Computed values

At the r²SCAN+D3(BJ)-ATM level, InGaB2N4 (space group Amm2) shows a volume of 9 Å3/atom.
According to r2SCAN, LiRbI2 (space group Cmcm) has a volume of 40 Å3/atom.